At the r²SCAN+rVV10 level, a top Hf atom (originally bonded to 4 O and 3 Cl) carrying 1 N2H4 on chlorinated monoclinic HfO2(-111), with 9.2 Cl per nm² (1.31 nm² cell) (remark: includes the strain of a crowded layer) shows a Hf Bader charge of 2.47 e, a total Bader charge on the ligands of 0.11 e, an outward shift of the Hf atom of 3.82 Å, a minimum bond length of the Hf atom to the surface of 2.56 Å and a remaining back-bond count of the Hf atom to the surface of 2.
At the r²SCAN+rVV10 level, a top Hf atom (originally bonded to 6 F) carrying 3 I (the surface has 3 F fewer) on HfF4(100) (1.52 nm² cell) shows a Hf Bader charge of 2.55 e, a total Bader charge on the ligands of -1.52 e, an outward shift of the Hf atom of 0.13 Å, a minimum bond length of the Hf atom to the surface of 2.06 Å and a remaining back-bond count of the Hf atom to the surface of 4.
According to r²SCAN+rVV10, the added Hf atom (originally bonded to 6 F) carrying 1 HCOO (the surface has 1 F fewer) on HfF4(100) + 1 HfF4 unit (1.52 nm² cell) has a Hf Bader charge of 2.89 e, a total Bader charge on the ligands of -0.65 e, an outward shift of the Hf atom of -0.05 Å, a minimum bond length of the Hf atom to the surface of 1.99 Å and a remaining back-bond count of the Hf atom to the surface of 4.
At the r²SCAN+rVV10 level, a top Hf atom (originally bonded to already come out onto the surface, 6.3 Å from its site, and has 6 F) carrying 2 py (py = pyridine) on fluorinated monoclinic HfO2(-111), with 18.3 F per nm² (in a rebuilt form of the surface, 1.31 nm² cell) (remark: crowded by its periodic images; the surface has many rebuilt forms, and lower ones may exist; the surface is metastable, as it has a lower form) shows a Hf Bader charge of 2.81 e, a total Bader charge on the ligands of 0.33 e, an outward shift of the Hf atom of -0.19 Å, a minimum bond length of the Hf atom to the surface of 2.11 Å and a remaining back-bond count of the Hf atom to the surface of 3.